DFT results

Within HSE06 hybrid DFT, Hf3FeRh2 (110) in P4/mmm (8.8 Å thin film) (remark: doubtful: it includes the strain energy of another functional's geometry) is found to have an E_surf of 1.74 J m-2.
ordered Ta0.5Nb0.5Fe3 in P4/mmm was studied in DFT (PBEsol), where its volume per atom equals 11.9 Å^3/atom.
The (11-20) surface of NbMoN in P3m1 (7.7 Å film) was studied in WC, where its work function equals 3.51 eV.
La2MnIr4As3 in C222 was studied in DFT (PBEsol) (remark: not the ground state; doubtful: it relaxed to a cell whose proportions differ from the given one's by over 8%), where its electronic DOS in a window of about ±0.4 eV centered on the Fermi energy equals 0.581 states/eV per atom, its spin polarization ratio near the Fermi energy equals 3.98 % and its largest on-site spin moment equals 2.223 μB.
LaCo2SiP in I4mm was studied in PBEsol+DMFT, where its highest long-lived on-site d-electron moment in the paramagnetic (PM) phase equals 0.406 μB and its largest instantaneous d-electron local moment equals 1.417 μB.
Within PET-MAD-S 1.6 (machine-learned potential), substitutional Sn on the Sb site (site 3 of 3) in Ga6PAs2Sb3 in P1 (1 out of 6) is found to have an energy of substitution of 0.86 eV.
Substitutional Nb on the Ta site in Na3TaS4 in I-42m (1 out of 5) was studied in HSE06 hybrid DFT, where its unit-cell parameter a equals 6.197 Å, its lattice constant c equals 11.85 Å, its average of the 4 shortest interatomic distances from the doping site equals 2.273 Å and its relative change in volume per atom equals -0.007 %.
Within DD-r2SCANH, a neutral O monovacancy (site 1 of 3) in ScBi3O6 in P2_1/c (simulation box of 40 atoms) is found to have a calculated width of the largest electronic gap close to EF of 2.623 eV and a calculated HOMO-LUMO gap of 2.623 eV.
A sheet of Ga2Se5 in C2/m (1 layer) was studied in HSE06+D3, where its calculated direct gap Eg,dir equals 2.549 eV.
Within HSE06 hybrid DFT, a (110)-oriented slab of Pd8Cu (around 12 Å thick, {100} surface in the parent cubic setting) is found to have an electronic DOS in a window of about ±0.2 eV centered on the Fermi energy of 0.791 states/eV per atom.
Within DFT (PBEsol), NdCrO4 in I4_1/amd is found to have a total magnetic moment per atom of 0.67 Bohr magnetons per atom.
Within MS-PBEl, Zr2TaNbGe2 in Immm is found to have an electronic DOS in a window of about ±0.4 eV centered on the Fermi energy of 0.506 states/eV per atom.